Calculated properties

crystal, space group, case, theory, remark, result
Si2GeO6, C222, -1% uniaxial strain along [100], PBEsol+D3, -, electron effective mass 1.63 electron masses
BePbS2, #166, -, DFT (PBEsol), -, calculated band gap 0.00 eV
ZrLi2N2, #164, "uniaxial strain ∥ [11-20]: +3%, transverse dimensions constant", DFT (PBEsol), -, static dielectric constant 41.3
HgPbSe2, -, "atomically thin sheet, biaxial strain ε∥ = +0.75%", DFT (PBEsol), without LO-TO splitting, highest zone-center phonon 164 cm⁻¹